Computed values

compound  space group  system  method  remark  result
Si-O bond breaking by H<sub>3</sub>PO<sub>4</sub>(aq) plus H<sub>3</sub>O⁺(aq) in SiO<sub>2</sub> modeled as a Si(OH)<sub>3</sub>-OSiH<sub>3</sub> cluster  -  associative alternative to the most favorable pathway found, 1 M etchant as a preformed complex, 3 added explicit waters  r²SCAN-D4/SMD//B3LYP-D4  this method missed its lab check  Gibbs energy of activation at 25 °C taken as the largest increase from the reactants or any preceding minimum 67.9 kJ mol⁻¹
reaction TaCl<sub>4</sub>(OH)(g) → TaCl<sub>4</sub>(g) + OH(g)  -  -  ωB97M-V//ωB97X-D3(BJ)  not checked against measurements  D_0 4.28 eV
(0001) surface of β-Si<sub>3</sub>N<sub>4</sub> with 6.0 OH and 6.0 NH groups per square nanometre  -  reaction [C4H12NSi]* + Ru(tmm)(CO)3 → [C4H12NSi]Ru(tmm)(CO)2* + CO (Ru(tmm)(CO)3 = tricarbonyl(trimethylenemethane)ruthenium) at a full inhibitor layer of bis(dimethylamino)dimethylsilane (bound by SiMe2(NMe2)2 + H* → SiC4H12N* + C2H7N; 2.0 per nm²), lateral cell area 1.50 nm², under 10 Pa of gas  transition-state theory on r²SCAN+rVV10  not checked against measurements; an unconfirmed saddle; the slab has a lower form; with estimated vibrations  lg(r<sub>net</sub> / s⁻¹) per site, competing pathways excluded, T = 150 °C -19.2; lg(r<sub>net</sub> / s⁻¹) per site, competing pathways excluded, T = 250 °C -15.7; lg(r<sub>net</sub> / s⁻¹) per site, competing pathways excluded, T = 350 °C -13.3
MgO  Fm-3m  Sc on Mg's site, in its lowest form at each charge  HSE06  the supercell may bias an open shell's anisotropy; not checked against measurements  change in defect formation energy at -1.5% volumetric strain under hydrostatic deformation, charge state 0 101 meV; change in defect formation energy at +1.5% volumetric strain under hydrostatic deformation, charge state 0 -97 meV; ΔE<sub>f</sub> at -2% biaxial strain in the (001) plane, lowest-energy defect orientation, q = 0 176 meV; ΔE<sub>f</sub> at +2% biaxial strain in the (001) plane, lowest-energy defect orientation, q = 0 -217 meV; strain-induced shift in formation energy for the lowest-energy defect orientation, uniaxial stress along [110], -1% strain, q = 0 36 meV; strain-induced shift in formation energy for the lowest-energy defect orientation, uniaxial stress along [110], +1% strain, q = 0 -59 meV
e + NCO → N + CO+ + 2e (dissociative ionization, gas phase)  -  parent molecule: the neutral radical of the isocyanato ligand  CCSD(T)//ωB97X-D3(BJ)  not checked against measurements  E<sub>th</sub> (thermochemical, 0 K) 16.24 eV
amorphous 3:1:2 indium-gallium-zinc oxide  -  Ga atom (with a share of the trapped electrons; neighbours O at 1.85, 1.88 and 1.91 Å; nearest metal Zn at 2.72 Å; 1.71 Å from the defect) at an O vacancy (charge 0; the missing O was bonded to 1 In, 1 Ga and 2 Zn; nearest metals Ga at 1.7 Å, Zn at 1.8 Å, Zn at 1.9 Å, In at 2.6 Å and Ga at 3.3 Å)  r2SCAN  such values missed their lab check; a learned potential made the glass  ⁷¹Ga quadrupolar coupling constant C_Q 10.8 MHz; electric-field-gradient (EFG) asymmetry η 0.46
TiN(001)/a-HfO<sub>2</sub>/TiN(001) stack with 5.2 extra O atoms per nm²  -  Ti atom (bonded to 1 F at 1.92 Å and 5 N at 2.08 to 2.17 Å; bonded to the added F; in the electrode's outer plane) at F on O's site (1.9 Å into the amorphous HfO2 from the electrode's outer plane) in a stack  r²SCAN ΔSCF  atoms' shifts narrowly missed their lab check; one small model of the interface; the stack has a lower, rebuilt form  Ti 2p core-level shift relative to the same atom in the defect-free structure 0.05 eV
reaction HF + SiH(NH<sub>2</sub>)<sub>2</sub>(NHSiH<sub>3</sub>) → SiH<sub>3</sub>(NH<sub>2</sub>) + SiHF(NH<sub>2</sub>)<sub>2</sub> in aqueous solution  -  non-ionized species at 1 mol·L⁻¹ in pure water, solvent not modeled explicitly  ωB97M-V/SMD//B3LYP-D4  checked against only a few measurements; the continuum hydrates HF too weakly  G(products) − G(reactants) at 25 °C -83.6 kJ mol⁻¹; electronic energy of reaction -76.7 kJ mol⁻¹
an isolated pair of neutral Mg and Ga atoms  -  lowest electronic state found, classical scattering by the repulsive part of the potential, by centre-of-mass energy  scalar-relativistic Hartree-Fock  not checked against measurements  MTCS at 100 eV 2.95 Å²; MTCS at 300 eV 1.75 Å²; MTCS at 1000 eV 0.844 Å²; MTCS at 3000 eV 0.386 Å²
a shorted capacitor of tetragonal (P4mm) PbTiO3 (001) between TiN(001) electrodes  -  16 cation planes thick, ending in TiO2 below and PbO above, rock-salt TiN strained to fit the film, abrupt single-domain model, at the top electrode  r²SCAN+rVV10  this method missed its lab check; the electrode is strained by up to 8.1%; sensitive to the k-mesh; carriers spilled into the film in r2SCAN+rVV10, so barriers and fields reflect a pinned band edge, not the interface; includes any change in the interface's bonding  Φ<sub>n</sub>(P away from electrode) − Φ<sub>n</sub>(P toward electrode) 0.10 eV; n-type SBH difference between polarization states (away from minus toward the electrode, scaled to large film thickness) 0.11 eV; λ<sub>eff</sub> 0.005 angstrom
2H-tungsten diselenide  No. 194  Co on the W site  r²SCAN+rVV10 with HSE06 band edges  this method missed its lab check  maximum stable charge state, q<sub>max</sub> 1 e; minimum stable charge state -2 e
the gas-phase dissociative electron attachment e⁻ + BCl3(PH3) → BCl2(PH3)⁻ + Cl  -  -  ωB97M-V//ωB97X-D3(BJ)  not checked against measurements  E<sub>th</sub> (thermochemical, 0 K) 3.52 eV
wurtzite AlN with Ga on 12.5% of the cation sites and Lu on 12.5% of the cation sites  -  stress-free, one quasi-random Al36Ga6Lu6N48 cell  r2SCAN  not checked against measurements  lattice constant a 3.192 angstrom; lattice constant c 5.079 angstrom
the reaction CH3OH* + Cl* → CH3O* + HCl* on Mo(110)  -  -  rev-vdW-DF2  not checked against measurements  reaction energy with each species adsorbed separately 0.91 eV
SiH2(NEt2)2 adsorbed on bare Ir(111)  -  coverage 0.63 per nm², reacted: split into SiC8H20N2 (on Ir) and 2 × H (on Ir), 2 Si-H bonds opened  r²SCAN+rVV10  this method missed its lab check; other products may be lower  energy change on reactive adsorption of the gas-phase molecule (negative if exothermic) -4.59 eV
4H-silicon carbide  -  Be on the Si site, 4H, hexagonal Si site, charge state -2  HSE06  -  beryllium–carbon distance for the 3 closest carbon neighbors 1.89 angstrom; longitudinal force constant Φ<sub>L</sub>(Be–C) for the 3 C atoms nearest to Be 3.1 eV/Å²; separation between beryllium and its 4th closest neighboring carbon atom 1.91 angstrom; spring constant along the line from beryllium to the 4th closest carbon atom 2.6 eV/Å²
Bi2Nb3S6  P63/mcm  r2SCAN structure  r2SCAN  -  Fermi velocity averaged over the Fermi surface 4.14 ×10⁵ m/s
a-SiO<sub>2</sub> (4.1 OH/nm²)  -  reaction O-H* + Hf(NMe2)4 → O-Hf(NMe2)3* + HNMe2 (Hf(NMe2)4 = tetrakis(dimethylamido)hafnium) at a full inhibitor layer of dichlorodimethylsilane (bound by SiMe2Cl2 + H* → SiC2H6Cl* + HCl; 2.8 per nm²), less one molecule per cell,, lateral cell area 1.45 nm², under 10 Pa of gas  transition-state theory on rev-vdW-DF2//r²SCAN+rVV10  not checked against measurements; from a constrained structure, not a true saddle; one patch of a glass that a learned potential made; the slab has a lower form; with estimated vibrations  activation energy for reaction out of the adsorbed state from the Arrhenius equation at 250 °C 0.19 eV; common logarithm of the forward reaction rate coefficient (per second, from the adsorbed state) at 250 °C 8.1; log10 of the reverse rate constant in s⁻¹ at 250 °C 3.2; log10 of the reactive sticking coefficient at 250 °C -5.3
the transition state of the gas-phase reaction Ru(C2H5)Cp(CO) + Si(CH3)(OSiH3)3 → Ru(Si(OSiH3)3)(C2H5)(CH3)Cp(CO)  -  singlet path; second reactant: a molecular model of a methyl; surface modeled: a low-k organosilicate  ωB97X-D3(BJ)  another of the model's groups binds in the highest saddle, which may lie too low  absolute value of the imaginary frequency 156 cm^-1; length of the additional Ru-H bond between the two reactants 1.98 angstrom; Mayer bond order of the additional Ru–H bond between the two reactants 0.16; Hirshfeld partial charge summed over the first reactant's atoms 0.17 e
CHOH adsorbed on N/Ti-terminated TiN(100)  -  -  r²SCAN+rVV10//rev-vdW-DF2  the same calculation in rev-vdW-DF2 missed its lab check  E<sub>form</sub> (ref. CH<sub>4</sub>(g), H<sub>2</sub>O(g), H<sub>2</sub>(g)) 2.18 eV
zinc-blende SiGe  -  N on the Si site, ordered-alloy cell, N↑ − N↓ equivalent to 0 μB with defect charge +1 and 1 μB with defect charge 0  DD-r²SCAN  such values missed their lab check  emission linewidth at 0 K for electron capture by the +1 charge state 0.08 eV; PL FWHM (0 K, hole capture, initial charge 0) 0.08 eV
a-InGaZnO<sub>4</sub> (cooled at 3 K/ps) with interstitial F  -  charge -1, as a fluoride ion, with F bonded to Zn at 2.01 Å, In at 2.10 Å, Zn at 2.44 Å  r2SCAN  a learned potential made the glass  highest harmonic vibrational frequency of the defect atoms (host fixed) 468 cm^-1; Bader charge q<sub>Bader</sub> of that F -0.81 e
clean GaAs(110) surface  -  N atom (in C6H18HfN3; bonded to 2 C and Hf, and to Ga of the surface) of the adsorbed product of the step Hf(NMe2)4 → Hf(NMe2)3* + NMe2*, surface coverage 0.74 nm⁻²  r²SCAN ΔSCF on r²SCAN+rVV10 geometries  its lab check passed, but had no case like this; the product may have lower forms  N 1s XPS peak position on a binding-energy scale zeroed at the adsorbate-free surface's vacuum level and calibrated with one measured line 403.88 eV
(3NH<sub>2</sub> + NH<sub>3</sub>)/AlN(0001) with one adsorbate on each top-layer Al  -  C atom (bonded to 3 H and Ga; one of 3 alike) of intact adsorbed GaMe3, surface coverage 1.00 nm⁻²  r²SCAN ΔSCF on r²SCAN+rVV10 geometries  its lab check passed, but had no case like this; the slab has an unscreened polarization field; the slab's own field lowers the top's lines by roughly 0.55 eV against the substrate's  C 1s XPS peak position on a binding-energy scale zeroed at the adsorbate-free surface's vacuum level and calibrated with one measured line 287.46 eV
gas-phase dissociation SiH3CH2SiH2Me → CH3SiH2CH2SiH2 + H  -  parent molecule: 1,3-disilabutane  PBE0-D3(BJ)//ωB97X-D3(BJ)  not checked against measurements  D_0 3.68 eV
two-atom system of uncharged Li and Zr in free space  -  most stable electronic state found within the spin-unrestricted approach  scalar-relativistic r²SCAN  -  ⟨S²⟩ at 0.8 Å 0.80; ⟨S²⟩ at 0.9 Å 0.82; ⟨S²⟩ at 1 Å 0.86; ⟨S²⟩ at 1.1 Å 0.94; ⟨S²⟩ at 1.2 Å 1.03; ⟨S²⟩ at 1.3 Å 1.11
gaseous SiF3(OEt)  -  name: ethoxytrifluorosilane  ωB97X-D3(BJ)  -  ZPE correction 2.216 eV
clean (0001) surface of ruthenium  -  reaction Ru(EtCp)(dmpd) → C14H19Ru* + H* (by C-H scission; Ru(EtCp)(dmpd) = (2,4-dimethylpentadienyl)(ethylcyclopentadienyl)ruthenium) at a full inhibitor layer of bis(dimethylamino)dimethylsilane (bound by SiMe2(NMe2)2 → SiC6H17N2* + ½ H2; 1.9 per nm²), less one molecule per cell,, A = 1.57 nm² per cell  r²SCAN+rVV10  an unconfirmed saddle  partial charge of the reacting Ru atom at the transition state from Bader analysis 0.05 e; partial charge of the reacting C atom at the transition state from Bader analysis -0.12 e; partial charge of the reacting H atom at the transition state from Bader analysis -0.02 e
V_O with added F near the a-Al<sub>2</sub>O<sub>3</sub>/a-InGaZnO<sub>4</sub> interface  -  1.2 Å into the a-Al<sub>2</sub>O<sub>3</sub> from interface 1  HSE06  one site in one model; shallow levels aren't counted; includes a wider rearrangement of the stack  most stable charge state over the full E<sub>F</sub> range of the a-InGaZnO<sub>4</sub> bandgap 1 e
anatase TiO<sub>2</sub>:Al,Ta (2 Al and 2 Ta at Ti sites, 8-formula-unit cell)  -  lowest-energy configuration found, zero stress, space group C222  r²SCAN+rVV10  not checked against measurements  avg. bond distance for Ti 1.946 angstrom; shortest Ti–ligand distance 1.885 angstrom; effective co-ordination number of titanium 5.9; maximum displacement d<sub>max</sub> of Ti from its ideal site 0.07 angstrom; avg. bond distance for Ta 1.971 angstrom; shortest Ta–ligand distance 1.958 angstrom
rutile cell of 8 TiO<sub>2</sub> formula units with substitution of 2 Al for Ti and 2 F for O  -  lowest-energy configuration found, relaxed to zero stress, space group Cm  PBEsol  not checked against measurements  frequency of the lowest optical mode at Γ in the 24-atom cell without LO-TO splitting 96 cm^-1; highest optic-mode wavenumber at the Brillouin-zone centre (cell of 24 atoms, LO–TO splitting omitted) 815 cm^-1
V_O with added N near the a-SiO<sub>2</sub>/a-InGaZnO<sub>4</sub> interface (model 2)  -  6.6 Å into the a-InGaZnO<sub>4</sub> from interface 1  HISS  one site in one model; a nearby site is lower; a lower state of another sort isn't counted; a lower structure may be missing; includes a wider rearrangement of the stack; an unsure charge correction; not checked against measurements  binding energy of N relative to a free N atom (positive if bound), Fermi level at the VBM of amorphous InGaZnO<sub>4</sub> 8.79 eV; E<sub>b</sub>(N) at E<sub>F</sub> = midgap of a-InGaZnO<sub>4</sub> (vs. free N atom, E<sub>b</sub> > 0 means bound) 5.24 eV